Computed values

Sn₆NO (R-3, rhombohedral), at the lattice parameters of V₆NO
functional: PET-OMat-S (machine-learned potential)
bulk modulus K: 421 GPa

ordered In₀.₅Sc₀.₅N (P-3m1, trigonal), at the lattice parameters of GaScN₂
functional: rev-vdW-DF2
bulk modulus K: 268 GPa

Mg₃Hg₄Se₇ (R3m, rhombohedral)
functional: DFT (PBEsol)
atomic volume: 28 Å³/atom

cubic antiperovskite Sr3SiO (Pm-3m)
functional: DFT (PBEsol)
Hill-averaged shear modulus G_H: 41.21 GPa
Hill-averaged Young's modulus: 98.05 GPa
c11: 111.2 GPa
c12: 23.40 GPa
c44: 39.51 GPa
Poisson's ratio (Voigt–Reuss–Hill average): 0.190

LiNbRuGe (F-43m, cubic)
functional: hybrid DFT (HSE06)
calculated E_g: 1.0 eV

ordered Hg₀.₂₅Zn₀.₇₅Se₀.₅Te₀.₅ (Pmm2, orthorhombic)
functional: Stillinger-Weber (force field)
Hill-averaged shear modulus G_H: 22.27 GPa
Hill-averaged Young's modulus: 59.42 GPa
Poisson's ratio (Voigt–Reuss–Hill average): 0.334
polycrystalline P-wave velocity: 3.770 km s⁻¹
shear sound speed (polycrystalline): 1.881 km s⁻¹
Debye temperature from elastic constants: 210.2 K

KBaAs (F-43m, cubic)
functional: DFT (PBEsol)
calculated lowest direct band-gap energy E_dir: 1.279 eV

LiTaRhTl (F-43m, cubic)
functional: DFT (PBEsol)
atomic volume: 16 Å³/atom